Calculated properties

## clean In0.5Ga0.5As(110) surface, surface Ga atom (bonded to 3 As, and to O of the adsorbate; 0.4 Å below the adsorbate-free surface's top heavy atom) beside reacted H2O2 (split into OH (on As) and OH (on Ga)), adsorbed at a surface density of 0.69 × 10¹⁴ per cm²
r²SCAN on r²SCAN+rVV10 geometries results
remark: the alloy is an ordered stand-in; other products may be lower
Q_Bader of Ga (ground state): 1.00 e
atoms-in-molecules (AIM) charge on Ga with the core vacancy present and its charge counted: 0.99 e

## a regular As-As bond near the interface of Al2O3 on As-terminated In0.5Ga0.5As(001), 1.2 Å into the In0.5Ga0.5As from interface 1, the upper As-terminated (001) face of In0.5Ga0.5As against Al2O3, total charge 0, reaction: among the atoms of As-As + NH3, a step that breaks As-Al, O-Al and N-H and forms As-H
DFT-r2SCAN results
remark: one path at one site in one model; the reactants have a lower arrangement; not checked against measurements
formation energy of the initial state from the neutral site and gas-phase NH3: -0.20 eV

## the gas-phase protolysis Nb(CH3O)5 + HCl → Nb(CH3O)4Cl + CH3OH
transition-state theory with Eckart tunneling on PBE0-D3(BJ)//ωB97X-D3(BJ) results
remark: the same calculation in ωB97M-V missed its lab check on rates; overstated, as the saddle lies below the reactants
log10(k∞/cm³ molecule⁻¹ s⁻¹) at 100 °C: -9.9
log10(k∞/cm³ molecule⁻¹ s⁻¹) at 200 °C: -10.6
log10(k∞/cm³ molecule⁻¹ s⁻¹) at 300 °C: -11.2
log10(k∞/cm³ molecule⁻¹ s⁻¹) at 400 °C: -11.5

## 3C-SiC in F-43m, #216, lithium atom occupying a silicon lattice site, defect charge -1, spin magnetic moment 2 μB
r²SCAN + T-matrix results
remark: not checked against measurements; the defect's scattering is probably a little low; a charged defect's resonance can depend on the cell's size; leaves out scattering by the defect's spin or reorientation; rough, as its electronic state depends on the k-points
minimum resonant phonon-scattering frequency, sharp or broad, from the phase shifts δ(ω): 13 THz

## [Pt(C5H7O2)(OH)3(H2O)2](aq), octahedral, singlet, ligand bound by 1 C; ligand, in any protonation state: acetylacetonate
B3LYP-D4/C-PCM with 12 explicit outer waters results
average distance between Pt and the ligand's coordinating C: 2.078 Å
mean platinum–oxygen distance for coordinated OH⁻: 2.009 Å
mean Pt–O(water) bond distance: 2.148 Å
number of hydrogen bonds donated to outer-sphere water molecules: 5
nHB accepted from outer-shell waters: 7

## terbium-doped Hf0.5Zr0.5O2 in the polar Pca2_1 phase, Tb on 18.8% of cation sites with compensating V_O on 4.69% of O sites, at zero stress, single quasirandom Hf13Zr13Tb6O61 supercell without domain walls, tensor axes: 1 long axis, 3 along P (P = 0 in fluorite)
r²SCAN+rVV10 results
remark: not checked against measurements; the polar phase is strongly distorted; a more distorted form of the stress-free polar phase is lower
piezoelectric stress constant e33: -0.28 C m⁻²
piezoelectric stress constant e31: 0.76 C m⁻²
piezoelectric stress constant e32: -0.33 C m⁻²
piezoelectric stress constant e15: 0.14 C m⁻²
piezoelectric stress constant e24: 0.54 C m⁻²

## hexagonal TaSi2 in P6222, #180, C40-type, [2-1-10] tensile loading, transverse and shear stresses relaxed
DFT-r2SCAN results
volumetric strain at a tensile strain of 15%: 10.7 %
volumetric strain at a tensile strain of 17.5%: 12.3 %
volumetric strain at a tensile strain of 20%: 13.9 %
volumetric strain at a tensile strain of 22.5%: 15.3 %

## a shorted capacitor of polar (Pca21) Hf0.5Zr0.5O2 (001) between O-ended IrO2(100) electrodes, 8 cation planes thick, ordered alloy, rutile IrO2 strained to fit the film, abrupt single-domain model, polarization counted from cubic fluorite, with 1/2 N added for each outermost cation at its top interface
r²SCAN+rVV10 results
remark: not checked against measurements; an electrode reconstructed
ΦBn(P↑) − ΦBn(P↓), averaged over both interfaces: 0.85 eV
net energy change on reversing the polarization from down to up: -0.17 J/m^2
first-order estimate of the voltage applied to the top electrode for equal stability of both polarities: 0.21 V

## the reaction Ru(Me-amd)2(CO)2* → Ru(CH3NC(CH3)NCH2)(Me-amd)(CO)2* + H* on Ru(10-15) precovered with 11.8 H per nm², 1.69 nm² cell, Me-amd: N,N'-dimethylacetamidinate
harmonic transition-state theory on RPBE//rev-vdW-DF2 results
remark: any barrier to entering the layer is left out; may be too fast, as any rise to the separated fragments isn't counted
base-10 logarithm of the reaction probability per incident gas molecule at 300 °C, if not blocked by the layer: -20.3

## hydrogenation of hfac* by CH3OH* to hfacH* and CH3O* on Ir(211), Hhfac: hexafluoroacetylacetone (enol), hfac: hexafluoroacetylacetonate
harmonic transition-state theory on r²SCAN+rVV10//rev-vdW-DF2 results
remark: the same calculation in rev-vdW-DF2 missed its lab check on barriers
lg(kf/s⁻¹) at 200 °C, site-normalised, unit coverages: 11.0
lg(kf/s⁻¹) at 300 °C, site-normalised, unit coverages: 11.0
lg(kf/s⁻¹) at 400 °C, site-normalised, unit coverages: 11.1
log10 of the reverse rate coefficient in s⁻¹ per surface site at 300 °C, for unit coverages of the reacting species: 8.1

## cubic MgO in Fm-3m, #225, carbon atom occupying an oxygen lattice site, net spin moment: 2 μB for charge 0, 1 μB for charge -1
DD-r²SCAN results
ΔQ (0/-1): 1.41 amu^½ Å
largest single-atom relaxation between charge states 0 and -1: 0.10 Å

## amorphous In-Zn oxide (In:Zn = 1:2), O atom (bonded to 3 In and 1 Zn; 2.64 Å from the defect) at interstitial H (charge -1; as H on metal; nearest metals Zn at 1.6 Å, In at 1.8 Å, Zn at 2.4 Å, Zn at 2.9 Å and Zn at 3.1 Å)
DFT-r2SCAN results
remark: such values missed their lab check; a learned potential made the glass; usually not the lowest form at this charge
oxygen-17 quadrupolar coupling C_Q: 1.87 MHz
ηQ: 0.63

## trigonal Ni2Al3 in P-3m1, #164, vacancy-assisted manganese migration, Ni-substitutional, in a pair with V_Ni, rich limits at Δμi = 0 or zero vacancy formation energy, whichever is reached first, without other compounds
optB86b-vdW on r²SCAN geometries results
remark: the same calculation in r2SCAN missed its lab check; the whole cell distorts, so it may depend on the cell's size; diffusion in real samples may be far faster
activation energy for diffusion including vacancy formation in the nickel-rich limit: 4.18 eV
activation energy for diffusion including vacancy formation in the aluminum-rich limit: 2.64 eV

## CF2 on GaN(0001) covered by Cl at three-quarters of a monolayer, counted per top Ga atom, non-dissociative adsorption, θ = 0.95 nm⁻²
RPBE-D3//r²SCAN+rVV10 results
remark: not checked against measurements; the slab has an unscreened polarization field; a bond of the surface opens
adsorption energy, negative when adsorption is favourable: -0.41 eV

## α-cristobalite SiO2(101) surface with 4.9 single silanol groups/nm², reaction Ga-O-H* + SiMe3(NMe2) → Ga-O-SiMe3* + HNMe2 (next cycle's ligand exchange; following O-H* + GaMe3 → O-GaMe2* + CH4 and then O-GaMe2* + H2O → O-GaMe(OH)* + CH4 and then O-GaMe(OH)* + H2O → O-Ga(OH)2* + CH4; the grafted Ga is bonded to one O and one OH of the surface), cell area 1.63 nm²
RPBE//r²SCAN+rVV10 results
remark: r2SCAN+rVV10 missed its lab check on barriers; a higher saddle may lie on the way; the barrier may be largely the molecule's release from another site; the starting surface has a lower form
ΔE‡ relative to the adsorbed reactants: 1.30 eV
TS energy relative to isolated reactants: 0.99 eV
back-reaction barrier from the surface-bound products: 1.41 eV

## reactant complex of the gas-phase protolysis CuI + (CH3)3CNH2 → Cu((CH3)3CNH) + HI, S = 0
r²SCAN-D4//ωB97X-D3(BJ) results
remark: not checked against measurements
ΔH_298 with respect to the isolated reactants: -187.9 kJ/mol